Computed values

Compound & Functional & Remark & Thermochemical threshold E$_{th}$(0 K) [eV] \\
\hline
gas-phase ion-pair formation e⁻ + Ni(allyl)2 → Ni(allyl)⁺ + allyl⁻ + e⁻ & PBE0-D3(BJ)//ωB97X-D3(BJ) & not checked against measurements & 9.63 \\